First-principles data

crystal & symmetry & system & method & remark & result \\
\hline
non-crystalline Ga-Zn oxide of metal composition Ga:Zn = 1:5 & - & O atom (bonded to 4 Zn; 3.86 Å from the defect) at an O vacancy (charge 0; the missing O was bonded to 1 Ga and 3 Zn; nearest metals Zn at 1.5 Å, Zn at 1.6 Å, Zn at 1.6 Å, Ga at 2.6 Å and Zn at 3.2 Å) & r²SCAN & not checked against measurements; a learned potential made the glass; with the core hole its sign may differ & initial-state O 1s binding-energy shift (relative to its element's mean in the defect-free film) -0.04 eV; initial-state O 1s binding-energy shift (relative to the same atom without the defect) -0.03 eV \\
α-Al₂O₃ & - & gallium-yttrium pair (Ga_{Al}–Y_{Al}), charge -1, spin 1/2, about C1 symmetry, nucleus: O with 2 Al at 1.74 to 1.83 Å, 1 Ga at 2.04 Å and 1 Y at 2.20 Å, 2.04 Å from the atom with the most spin & HSE06 & this charge is never the stable one & principal ¹⁷O hyperfine value (smallest in size) -152 MHz; principal ¹⁷O hyperfine value (middle in size) -152 MHz; principal ¹⁷O hyperfine value (largest in size) -210 MHz; core-polarization part of the isotropic ¹⁷O hyperfine coupling 13.5 MHz \\
Si & Fd3̄m, No. 227 & (111) cleavage with P replacing Si atoms at the fracture plane, 3.9 P per nm² or 1 per 2 primitive cells of the plane, neutral cell, cut between atomic planes 2.36 Å apart, with P in the crystal before cleaving & r²SCAN & on a k-mesh that may miss the band edges & calculated band gap (with any defect levels) 0.00 eV \\
GaN(101̄0):NH₂,H (one NH₂ per top Ga, one H per top N) with 4.1 NH₂ nm⁻² → Br & - & 0.99 nm² cell & r2SCAN+rVV10 & - & mean Bader charge before the modification (surface Ga bonded to 1 Br of the added atoms) 1.69 e; mean Bader charge after the modification (surface Ga bonded to 1 Br of the added atoms) 1.62 e; mean length of the intact back bonds to N before the modification (surface Ga bonded to 1 Br of the added atoms) 1.954 Å; mean length of the intact back bonds to N after the modification (surface Ga bonded to 1 Br of the added atoms) 1.928 Å \\
the reaction Mo(C6H6)2* + O* → Mo(cyclo[CCHCHCHCHCH])(C6H6)* + OH* on Mo(110) precovered with 9.1 O per nm² & - & 1.75 nm² cell & RPBE//rev-vdW-DF2 & the barrier may be far too high, as the path may not begin at the reactant's lowest pose; the clean surface's cell may differ in width & energy of the transition state less that on the clean surface, both relative to the gas 1.06 eV \\
ZnO & P6₃mc, No. 186 & wurtzite structure, under a constant hydrostatic tension of 2 GPa, in tension along [0001], other stresses relaxed, stress and strain counted from the hydrostatic state & GGA-PBEsol & - & true tensile stress (at 15% tensile strain) 23.8 GPa; true tensile stress (at 15.6% tensile strain) 23.8 GPa; true tensile stress (at 15.9% tensile strain) 23.8 GPa; true tensile stress (at 16.2% tensile strain) 22.9 GPa; true tensile stress (at 17.5% tensile strain) 3.32 GPa \\
α-AlF₃(011̄2) plus one AlF₃ unit & - & ligand transfer F* + TiCl4 → Cl* + TiFCl3, which hands Cl to the added Al atom (originally bonded to 5 F; already with 2 Cl in place of as many F), 1.92 nm² cell & r2SCAN+rVV10 & other bonds change too & zero-point correction to the activation barrier (from the adsorbed state) -0.01 eV; zero-point correction to the transition-state energy (relative to the separated reactants) 0.03 eV \\
Ga3AlP4 & P-43m & interstitial Co, an ordered alloy & r2SCAN with HSE06 band edges & a lower state may be missing; such peaks were too low in GaN & emission peak if radiative (hole capture at charge 0) 1.19 eV \\
amorphous In2O3 & - & O atom (bonded to 4 In; 3.37 Å from the defect) at an O vacancy holding one H (charge +1; as H on metal; the missing O was bonded to 4 In; nearest metals In at 2.0 Å, In at 2.4 Å, In at 2.5 Å, In at 2.6 Å and In at 3.4 Å) & r²SCAN & such values missed their lab check; a learned potential made the glass; the sign means little, as η is near 1 & quadrupole coupling C_Q of ¹⁷O -1.26 MHz; field-gradient asymmetry η 0.93 \\
O vacancy near the interface of amorphous HfO₂ on monolayer WSe₂ & - & 6.3 Å into the amorphous HfO2 from interface 1, total charge 0, reaction: among the atoms of the O vacancy + H2, a step that breaks Hf-O, Hf-O, Hf-O and Hf-H and forms Hf-H and Hf-O & r2SCAN+rVV10 & one path at one site in one model; the H2 is bound to the site; not checked against measurements & energy of the final state relative to the neutral site alone and H2 in the gas -1.33 eV \\
TaC & Fm3̄m, No. 225 & vacancy-mediated migration of bismuth, on Ta's site, paired with a vacancy of Ta, rich limits set by the pure elements or spontaneous vacancies, ignoring other compounds & optB86b-vdW on r2SCAN geometries & the same calculation in r2SCAN missed its lab check; a saddle isn't fully relaxed; diffusion in real samples may be far faster & activation energy of diffusion with equilibrium vacancies (Ta-rich) 7.96 eV; activation energy of diffusion with equilibrium vacancies (C-rich) 7.36 eV \\
V_O defect in the interface region of a-La₂O₃ on a-SiO₂ & - & 5.8 Å into the amorphous SiO2 from interface 2, at a site bonded to 2 Si & HSE06 & one site in one model; includes a wider rearrangement of the stack; not converged with the cell's size; an unsure charge correction; this method missed its lab check & transition level above valence band of amorphous La2O3 (+2/0) 2.92 eV; transition level below conduction band of amorphous La2O3 (+2/0) 1.80 eV; transition level above valence band of amorphous SiO2 (+2/0) 5.14 eV; transition level below conduction band of amorphous SiO2 (+2/0) 2.33 eV \\
gaseous SiHFBr2 & - & name: dibromofluorosilane & binary-encounter-Bethe (BEB) theory on G0W0 levels//ωB97X-D3(BJ) & not checked against measurements & electron energy at the peak of the ionization cross section 70 eV \\
amorphous multicomponent oxide with In, Ga and Zn cations in a mole ratio of 2:1:3 & - & O atom (bonded to 1 In, 1 Ga and 2 Zn; 2.86 Å from the defect) at interstitial H (charge -1; as H on metal; nearest metals In at 1.8 Å, Ga at 1.9 Å, Zn at 2.5 Å, Zn at 3.2 Å and In at 3.3 Å) & r²SCAN & such values missed their lab check; a learned potential made the glass; usually not the lowest form at this charge; includes a lasting rearrangement of the glass & quadrupole coupling C_Q of ¹⁷O -2.42 MHz; field-gradient asymmetry η 0.61 \\
amorphous HfO2 on monolayer WS2 & - & O vacancy (charge +2; 2.1 Å into the amorphous HfO2 from the interface; nearest its centre are O at 1.9 Å, O at 2.4 Å and Hf at 2.4 Å) in a stack & PBEsol on HSE06+D3(BJ) geometries & atoms' shifts narrowly missed their lab check; one small model of the interface; includes a wider rearrangement of the stack & initial-state S 2p binding-energy shift caused by the defect (one atom 3.7 Å from the defect's centre) 0.17 eV; initial-state Hf 4f binding-energy shift caused by the defect (one atom 3.8 Å from the defect's centre) 0.49 eV; initial-state O 1s binding-energy shift caused by the defect (one atom 4.0 Å from the defect's centre, the lower in value of 2 sorts there) 0.29 eV; initial-state O 1s binding-energy shift caused by the defect (one atom 4.0 Å from the defect's centre, the higher in value of 2 sorts there) 0.88 eV; initial-state Hf 4f binding-energy shift caused by the defect (one atom 4.1 Å from the defect's centre) 0.56 eV \\
Al & Fm-3m & Mo-N pair (Mo on Al's site and interstitial N), 108-site supercell, 4.29 Å apart, sharing 1 host neighbour, N beside 4 Al & RPBE on rescaled r2SCAN geometries & not checked against measurements; the interaction reaches far, so further shells and periodic images may matter; may not be converged with the k-mesh & binding energy (positive if they attract) 0.097 eV \\
amorphous multicomponent oxide with In, Ga and Zn cations in a mole ratio of 2:3:1 & - & O atom (neighbours Ga at 1.86 Å (which has 4 O), In at 2.08 Å (5 O), In at 2.09 Å (6 O)), defect-free, quenched sample 5, 1 eV broadening, energy scale calibrated to ZnO's measured peak & r2SCAN with a full core hole & such values missed their lab check; a learned potential made the glass & onset of the O K-edge absorption (where the cross-section reaches 0.25 Mb) 531.79 eV; centroid of the O K-edge absorption (over 528 to 548 eV) 538.60 eV; peak energy of the O K-edge absorption (1st of 3 peaks) 533.8 eV; peak energy of the O K-edge absorption (2nd of 3 peaks) 539.5 eV; peak energy of the O K-edge absorption (3rd of 3 peaks) 545.0 eV \\
clean (111) surface of iridium & - & surface Ir atom (bonded to 9 Ir, and to O of the adsorbate; 0.1 Å above the adsorbate-free surface's top heavy atom; one of 3 alike) beside intact adsorbed Ti(OiPr)4, coverage 0.63 per nm² & r2SCAN on r2SCAN+rVV10 geometries & - & Bader charge of Ir (ground state) 0.05 e; Bader charge of Ir (with the core hole, counting its charge) -0.10 e \\
hydroxylated monoclinic HfO2(-111), with 2.3 terminal OH and 2.3 bridging OH per nm² & - & band of the Hf-F stretch of F bonded to Hf and Mo (the higher in wavenumber of 2 such; 2 modes per cell) at the reacting site before the step O-MoF5* + H2O → O-MoF4(OH)* + HF (earlier: MoF6 binds at O-H and loses F as HF), 1.3 nm² cell & r2SCAN+rVV10 & not checked against measurements; other bonds also changed, which the equation doesn't show; less sure, as it couples to atoms that were held & infrared intensity (per cell, field normal to the surface) 51 km/mol \\
alpha-quartz SiO₂ & P3₂21, No. 154 & zirconium-hydrogen pair (Zr_{Si}–Hᵢ), net spin 1 μB at charge 0 and 0 μB at charge -1, in a metastable form at charge -1 & HSE06 & one charge is never the lowest (negative U); such energies were too low in their lab check & vertical photoionization energy (electron release from charge -1) 5.34 eV; vertical emission energy if radiative (hole capture at charge -1) 2.48 eV \\
uncharged 180° domain wall in an NbOI2-type monolayer of NbOClBr (Cl above, Br below) & - & started between two pairs of chains, two walls per 4 cells & LDA & not checked against measurements; the wall may be at a saddle, and functionals differ widely & wall energy (negative if stripes are preferred) 0.02 meV/Å; wall width (from the steepest gradient between rows) 4.1 Å; peak polar displacement between the walls as a share of the uniform layer's 1 \\
breaking of the Sc-N bond in a cluster model of ScN, ScCl₂(H₂O)-NHSc(OH)₂(H₂O), on reaction with HF in the aqueous phase & - & 3 further explicit waters, etchant at 1 mol/L, a path on which the metal first binds the new group & r2SCAN-D4/SMD//B3LYP-D4 & this method missed its lab check; includes the metal's uptake of water; the metal may hold too few waters; forms with a further bridge, which can be much lower, were left out & Gibbs energy of the reactant complex relative to the separated reactants (25 °C) -97.5 kJ/mol; Gibbs energy of the first transition state relative to the separated reactants (Sc-F forms, 25 °C) -72.0 kJ/mol; Gibbs energy of the intermediate relative to the separated reactants (with the bond whole and a new group other than water on the metal, 25 °C) -135.8 kJ/mol; Gibbs energy of the second transition state relative to the separated reactants (Sc-N breaks and 2 H transfers, 25 °C) -81.0 kJ/mol; Gibbs energy of the product complex relative to the separated reactants (25 °C) -190.9 kJ/mol \\
Si2H6 adsorbed on Si-terminated PtSi(011) (axes b < a < c) precovered with 3.8 CH3 per nm² & - & 1.58 nm² cell & rev-vdW-DF2 & - & longest Si-H bond length within the adsorbate 1.50 Å; Si-Si bond length within the adsorbate 2.35 Å \\
amorphous multicomponent oxide with In, Ga and Zn cations in a mole ratio of 1:1:4 & - & O atom (bonded to 1 Ga and 2 Zn; 2.89 Å from the defect) at an O vacancy holding two H (charge +2; as one H on metal and a hydroxyl; the missing O was bonded to 1 In, 1 Ga and 2 Zn; nearest metals Ga at 1.9 Å, Zn at 2.0 Å, In at 2.6 Å, Ga at 3.3 Å and Zn at 3.5 Å) & r²SCAN & not checked against measurements; a learned potential made the glass; the structure isn't a minimum in HSE06; without the cell's charged background, about 0.2 eV higher per unit of positive charge; with the core hole its sign may differ & initial-state O 1s binding-energy shift (relative to its element's mean in the defect-free film) 0.09 eV; initial-state O 1s binding-energy shift (relative to the same atom without the defect) 0.04 eV \\
gas-phase reaction Mg(hmds)2 → Mg(hmds) + hmds & - & hmds: bis(trimethylsilyl)amido & a collision-limit estimate on r2SCAN-D4//PBE0-D3(BJ) & not checked against measurements & log10 of an upper bound on the high-pressure rate constant in s⁻¹ (200 °C) -22.8; log10 of an upper bound on the high-pressure rate constant in s⁻¹ (300 °C) -15.2; log10 of an upper bound on the high-pressure rate constant in s⁻¹ (400 °C) -9.9 \\
SiO₂ on Si₀.₅Ge₀.₅(001) with the in-plane lattice parameter of the Si₀.₅Ge₀.₅ fixed to that of Si & - & Si dangling bond (backed by two Si and one Ge, a model of the Pb1 centre) near the interface, 1.0 Å into the Si0.5Ge0.5 from interface 1, total charge -1, reaction: Si-H + H in a bond of the channel → bare Si + H2 & r²SCAN & one path at one site in one model; the bonds that change differ from those named; the products have a lower arrangement; the same calculation in HSE06 missed its lab check & energy of the final state relative to the neutral dangling bond alone, H2 in the gas and an electron at the conduction edge of Si0.5Ge0.5 0.03 eV \\
h-BN-like GaN with 33.3% Gd substitution on the cation sublattice, layers constrained to be planar & - & clamped to the wurtzite phase's (0001) plane at -1% biaxial strain, one quasi-random Ga32Gd16N48 cell & r2SCAN+rVV10 & - & volume per cation site 27.33 Å³; c/a ratio 1.649; mean in-plane stress (positive if tensile) -10.6 GPa \\
2H-MoS₂ (P63/mmc) substitutionally doped with carbon to 7.7×10²⁰ cm⁻³ (2.08% of the sulfur sites) & - & bulk layered crystal, periodic array of neutral dopants, at the undoped r2SCAN+rVV10 lattice, no spin-orbit coupling & r2SCAN on r2SCAN+rVV10 geometries & not checked against measurements; one dopant per cell can't show mixed charge states & number of free carriers per dopant in the host's bands 0.00 \\
rock-salt PbS & - & interstitial magnesium, with the pure elements as reservoirs & HSE06 & a lower state may be missing; not checked against measurements & formation energy with Fermi level in mid gap -0.51 eV; most stable charge with Fermi level in mid gap 2 e; formation energy with Fermi level at valence band top (charge +2) -1.31 eV \\
zircon-type ZrSiO₄ & - & aluminum-phosphorus pair (Al_{Si}–P_{Si}), charge +1, spin 1/2, about Cs symmetry, nucleus: Al with 4 O at 1.71 to 1.81 Å, part of the defect, 1.81 Å from the atom with the most spin & PBEsol on HSE06 geometries & - & net spin on the atom (in its Voronoi cell) -0.005 electrons \\
non-crystalline Ga-Zn oxide of metal composition Ga:Zn = 2:1 & - & O atom (neighbours Ga at 1.84 Å (which has 4 O), Ga at 1.85 Å (5 O), Zn at 2.09 Å (4 O)), defect-free, quenched sample 4, 1 eV broadening, energy scale calibrated to ZnO's measured peak & r2SCAN with a full core hole & not checked against measurements; a learned potential made the glass & peak cross-section of the O K-edge absorption (1st of 3 peaks) 1.06 Mb; peak cross-section of the O K-edge absorption (2nd of 3 peaks) 0.73 Mb; peak cross-section of the O K-edge absorption (3rd of 3 peaks) 0.47 Mb \\
the reaction Al(CH3)3* + WO2Cl2* → Al(CH3)3Cl* + WO2Cl* on W(110) & - & - & harmonic transition-state theory on rev-vdW-DF2 & this method missed its lab check on barriers; a bond is so stretched that an adsorbate may be little more than its pieces; close to its periodic image, so may depend on the cell's size; only an estimate, as no saddle converged; further bonds break past the saddle & log10 of the backward rate constant in s⁻¹ (300 °C, per site at unit coverages) -8.7 \\